Calculated properties

## Ag2GeS3 in Cm, Be_Ge defect, 1 out of 6
DD-r²SCANH results
remark: doubtful
total spin magnetic moment of the cell: 2 μB